Calculated properties

BaAl2 in #191 | DFT (r2SCAN) | average partial charge on barium by Bader partitioning: 1.23 e | average partial charge on aluminum by Bader partitioning: -0.61 e
Nb2WSe2S4 in #8 | r2SCAN+rVV10 | average partial charge on niobium by Bader partitioning: 1.65 e | average partial charge on tungsten by Bader partitioning: 1.37 e | average partial charge on selenium by Bader partitioning: -0.64 e | average partial charge on sulfur by Bader partitioning: -0.85 e
Sc2I3 in C2/m | r2SCAN+rVV10 | average partial charge on scandium by Bader partitioning: 1.03 e | average partial charge on iodine by Bader partitioning: -0.69 e
Te2Se in #194 | r2SCAN+rVV10 | average partial charge on tellurium by Bader partitioning: 0.24 e | average partial charge on selenium by Bader partitioning: -0.49 e
Re6CoPd in #187 | DFT (r2SCAN) | average partial charge on rhenium by Bader partitioning: 0.11 e | average partial charge on cobalt by Bader partitioning: -0.11 e | average partial charge on palladium by Bader partitioning: -0.57 e
RbCuIrCl6 in #5 | r2SCAN+rVV10 | average partial charge on rubidium by Bader partitioning: 0.89 e | average partial charge on copper by Bader partitioning: 1.00 e | average partial charge on iridium by Bader partitioning: 1.10 e | average partial charge on chlorine by Bader partitioning: -0.50 e
PuPt4Au in F-43m | DFT (r2SCAN) | average partial charge on plutonium by Bader partitioning: 1.76 e | average partial charge on platinum by Bader partitioning: -0.38 e | average partial charge on gold by Bader partitioning: -0.23 e
Sc2Pd9Bi in #123 | DFT (r2SCAN) | average partial charge on scandium by Bader partitioning: 1.67 e | average partial charge on palladium by Bader partitioning: -0.45 e | average partial charge on bismuth by Bader partitioning: 0.71 e
C10H22Cl2N2O4 in P-1 | r2SCAN+rVV10 | average partial charge on carbon by Bader partitioning: 0.44 e | average partial charge on hydrogen by Bader partitioning: 0.17 e | average partial charge on oxygen by Bader partitioning: -1.28 e | average partial charge on nitrogen by Bader partitioning: -1.17 e | average partial charge on chlorine by Bader partitioning: -0.31 e
ZrSe2 in P63/mmc | r2SCAN+rVV10 | average partial charge on zirconium by Bader partitioning: 1.98 e | average partial charge on selenium by Bader partitioning: -0.99 e
Sr2CaTeO6 in #225 | DFT (r2SCAN) | average partial charge on strontium by Bader partitioning: 1.66 e | average partial charge on calcium by Bader partitioning: 1.57 e | average partial charge on tellurium by Bader partitioning: 3.48 e | average partial charge on oxygen by Bader partitioning: -1.39 e
La6SbSe5 in C2/m | r2SCAN+rVV10 | average partial charge on lanthanum by Bader partitioning: 1.55 e | average partial charge on antimony by Bader partitioning: -1.72 e | average partial charge on selenium by Bader partitioning: -1.52 e
CuAu7Al2 in #139 | DFT (r2SCAN) | average partial charge on copper by Bader partitioning: 0.42 e | average partial charge on gold by Bader partitioning: -0.66 e | average partial charge on aluminum by Bader partitioning: 2.08 e
Sr2Pd6BiSb in C2/m | DFT (r2SCAN) | average partial charge on strontium by Bader partitioning: 1.46 e | average partial charge on palladium by Bader partitioning: -0.50 e | average partial charge on bismuth by Bader partitioning: -0.04 e | average partial charge on antimony by Bader partitioning: 0.12 e
MgMn6(PO4)6 in P1 | r2SCAN+U | average partial charge on magnesium by Bader partitioning: 1.78 e | average partial charge on manganese by Bader partitioning: 1.80 e | average partial charge on phosphorus by Bader partitioning: 3.87 e | average partial charge on oxygen by Bader partitioning: -1.49 e
YMgO(BO3) in #62 | DFT (r2SCAN) | average partial charge on yttrium by Bader partitioning: 2.22 e | average partial charge on magnesium by Bader partitioning: 1.78 e | average partial charge on boron by Bader partitioning: 2.40 e | average partial charge on oxygen by Bader partitioning: -1.60 e
Ti4VAu3 in P4/mmm | DFT (r2SCAN) | average partial charge on titanium by Bader partitioning: 1.17 e | average partial charge on vanadium by Bader partitioning: -0.51 e | average partial charge on gold by Bader partitioning: -1.39 e
HfPd5Au6 in Immm | DFT (r2SCAN) | average partial charge on hafnium by Bader partitioning: 1.98 e | average partial charge on palladium by Bader partitioning: -0.07 e | average partial charge on gold by Bader partitioning: -0.27 e
RbBaCrO4 in #62 | r2SCAN+U | average partial charge on rubidium by Bader partitioning: 0.85 e | average partial charge on barium by Bader partitioning: 1.64 e | average partial charge on chromium by Bader partitioning: 2.05 e | average partial charge on oxygen by Bader partitioning: -1.13 e
MgRhOsO6 in P42nm | DFT (r2SCAN) | average partial charge on magnesium by Bader partitioning: 1.77 e | average partial charge on rhodium by Bader partitioning: 1.63 e | average partial charge on osmium by Bader partitioning: 2.66 e | average partial charge on oxygen by Bader partitioning: -1.01 e
K3NpPu3S8 in #166 | r2SCAN+rVV10 | average partial charge on potassium by Bader partitioning: 0.82 e | average partial charge on neptunium by Bader partitioning: 2.02 e | average partial charge on plutonium by Bader partitioning: 1.83 e | average partial charge on sulfur by Bader partitioning: -1.25 e
Au6Zn3Ga in P21/m | DFT (r2SCAN) | average partial charge on gold by Bader partitioning: -0.44 e | average partial charge on zinc by Bader partitioning: 0.65 e | average partial charge on gallium by Bader partitioning: 0.66 e
YRh2Zn10 in #69 | DFT (r2SCAN) | average partial charge on yttrium by Bader partitioning: 1.71 e | average partial charge on rhodium by Bader partitioning: -0.78 e | average partial charge on zinc by Bader partitioning: -0.01 e
C34H35N3O2 in #1 | r2SCAN+rVV10 | average partial charge on carbon by Bader partitioning: 0.12 e | average partial charge on hydrogen by Bader partitioning: 0.06 e | average partial charge on oxygen by Bader partitioning: -1.23 e | average partial charge on nitrogen by Bader partitioning: -1.15 e